The (100) face of B1 Ca1 N1 Pd1 in P4/nmm, No. 129 (9.3-Å-thick slab) was studied in r²SCAN, where its EA equals 2.98 eV.

A neutral P-on-V antisite in CrVO4-type PVO4 in Cmcm (36-atom cell) was studied in r²SCAN (remark: not the ground state), where its average displacement of first-nearest-neighbor atoms away from the defect site equals 0.090 angstrom and its max. displacement of host atoms equals 0.472 angstrom.

Al3 Ti2 in I4/mmm, No. 139 was studied in GGA-PBEsol, where its N(E) within ~0.2 eV of EF equals 0.839 states/eV per atom, its GH equals 25.62 GPa, its modulus of elasticity (Hill average) equals 70.79 GPa, its C11 equals 183.0 GPa, its C12 equals 57.64 GPa and its C13 equals 57.41 GPa.

The (101) surface of Pt3Ga in I4/mcm (11.2 Å film) was studied in r²SCAN, where its work function Φ equals 5.15 eV.